Calculated properties

CdSe in P3221 / Boltzmann equation in r2SCAN+rVV10 / wave-like tunneling fraction of the lattice thermal conductivity at 300 K from the Boltzmann transport equation with r2SCAN 31.04 % / max-to-min anisotropy ratio of the phonon thermal conductivity at 300 K from r²SCAN BTE calculations 1.12 / lattice thermal conductivity along the least conductive direction at 300 K (BTE, r2SCAN) 0.70 W m-1 K-1 / average frequency-normalised phonon linewidth at 300 K (Boltzmann transport, r2SCAN) 7.32 % / κl,avg (300 K, phonon BTE, r2SCAN) 0.73 W m-1 K-1 [lab value: CdSe (hexagonal, P63mc): thermal conductivity 0.09 W/(cm K)]
trigonal MgBaO2 in #152 / Boltzmann equation in r2SCAN / wave-like tunneling fraction of the lattice thermal conductivity at 300 K from the Boltzmann transport equation with r2SCAN 9.62 % / max-to-min anisotropy ratio of the phonon thermal conductivity at 300 K from r²SCAN BTE calculations 1.05 / lattice thermal conductivity along the least conductive direction at 300 K (BTE, r2SCAN) 4.19 W m-1 K-1 / average frequency-normalised phonon linewidth at 300 K (Boltzmann transport, r2SCAN) 2.29 % / κl,avg (300 K, phonon BTE, r2SCAN) 4.26 W m-1 K-1
Ca5Ga2As6 in Pbam / Boltzmann equation in r2SCAN+rVV10 / wave-like tunneling fraction of the lattice thermal conductivity at 300 K from the Boltzmann transport equation with r2SCAN 10.01 % / max-to-min anisotropy ratio of the phonon thermal conductivity at 300 K from r²SCAN BTE calculations 1.89 / lattice thermal conductivity along the least conductive direction at 300 K (BTE, r2SCAN) 2.18 W m-1 K-1 / average frequency-normalised phonon linewidth at 300 K (Boltzmann transport, r2SCAN) 1.44 % / mean phonon thermal conductivity κph at 300 K calculated using r2SCAN with van der Waals corrections 2.86 W m-1 K-1
orthorhombic Zn2GeSiN4 in #31 / Boltzmann equation in r2SCAN / wave-like tunneling fraction of the lattice thermal conductivity at 300 K from the Boltzmann transport equation with r2SCAN 0.31 % / max-to-min anisotropy ratio of the phonon thermal conductivity at 300 K from r²SCAN BTE calculations 1.26 / lattice thermal conductivity along the least conductive direction at 300 K (BTE, r2SCAN) 50.30 W m-1 K-1 / average frequency-normalised phonon linewidth at 300 K (Boltzmann transport, r2SCAN) 0.58 % / directionally averaged lattice contribution to the thermal conductivity at 300 K (DFT, r2SCAN) 58.5 W m-1 K-1
tetragonal GaCd2CuTe4 in #121 / Boltzmann equation in r2SCAN+rVV10 / wave-like tunneling fraction of the lattice thermal conductivity at 300 K from the Boltzmann transport equation with r2SCAN 2.00 % / max-to-min anisotropy ratio of the phonon thermal conductivity at 300 K from r²SCAN BTE calculations 1.19 / lattice thermal conductivity along the least conductive direction at 300 K (BTE, r2SCAN) 3.80 W m-1 K-1 / average frequency-normalised phonon linewidth at 300 K (Boltzmann transport, r2SCAN) 1.80 % / mean phonon thermal conductivity κph at 300 K calculated using r2SCAN with van der Waals corrections 4.29 W m-1 K-1
CuPt-ordered AlGaAs2 / Boltzmann equation in r2SCAN+rVV10 / wave-like tunneling fraction of the lattice thermal conductivity at 300 K from the Boltzmann transport equation with r2SCAN 0.15 % / max-to-min anisotropy ratio of the phonon thermal conductivity at 300 K from r²SCAN BTE calculations 1.17 / lattice thermal conductivity along the least conductive direction at 300 K (BTE, r2SCAN) 39.65 W m-1 K-1 / r2SCAN+vdW average phonon linewidth-to-frequency ratio at 300 K 0.3 % / κl,avg (300 K, phonon BTE, r2SCAN) 44.01 W m-1 K-1 [lab value: Al0.5Ga0.5As (alloy, F-43m): thermal conductivity 11 W/(m K) (alloy)]
MgGa2SiN4 in I-42m / Boltzmann equation in r2SCAN / wave-like tunneling fraction of the lattice thermal conductivity at 300 K from the Boltzmann transport equation with r2SCAN 0.16 % / max-to-min anisotropy ratio of the phonon thermal conductivity at 300 K from r²SCAN BTE calculations 1.10 / lattice thermal conductivity along the least conductive direction at 300 K (BTE, r2SCAN) 80.92 W m-1 K-1 / average frequency-normalised phonon linewidth at 300 K (Boltzmann transport, r2SCAN) 0.37 % / directionally averaged lattice contribution to the thermal conductivity at 300 K (DFT, r2SCAN) 86.3 W m-1 K-1
Ba4In6O13 in Iba2 / Boltzmann equation in r2SCAN / wave-like tunneling fraction of the lattice thermal conductivity at 300 K from the Boltzmann transport equation with r2SCAN 38.22 % / average frequency-normalised phonon linewidth at 300 K (Boltzmann transport, r2SCAN) 4.25 % / κl,avg (300 K, phonon BTE, r2SCAN) 1.62 W m-1 K-1